Simulation summary

crystal	symmetry	case	measured	functional	remark	WF [eV]
(111)-oriented bcc In surface	-	8.8 Å film	In (I4/mmm): work function 4.1 eV (approximate)	DFT (PBEsol)	-	3.93
CuSe2	Pnnm	(010) surface, 12.2 Å film	-	DFT (PBEsol)	-	5.07
Ta2SSe3	Pm	2D sheet, 1 layer	-	PBE+D3(BJ)	doubtful	5.53
(010)-oriented WTaO4 surface	Cmmm	10.6 Å film	-	DFT (PBEsol)	-	4.60
(001)-oriented MoGeSi surface	Cmcm	11.6 Å film	-	DFT (PBE)	-	4.21
rock-salt ScS	Fm-3m	(001) surface, 10.3 Å film	-	DFT (PBE)	-	2.79
(100)-oriented MoSi2-type Al2Fe surface	I4/mmm	4.5 Å film	-	DFT-LDA	doubtful	4.21
CrTiSb2	-	thin (10-10)-oriented layer, about 14 Å thick, with P for the outermost Sb	-	r2SCAN meta-GGA	doubtful	4.66
(001)-oriented GaW4S8 surface	F-43m	4.9 Å film	-	DFT (PBEsol)	-	4.37
CuAl	-	thin (11-20)-oriented layer, about 10 Å thick	-	DFT (PBE)	-	4.03
CdAu	-	thin (11-20)-oriented layer, about 8 Å thick, with Li for the outermost Cd	-	DFT (PBEsol)	-	3.81
(100)-oriented tetragonal rutile VO2 surface	-	11.3 Å film	VO2 (P21/c): work function 4.81 eV	DFT-LDA	-	5.94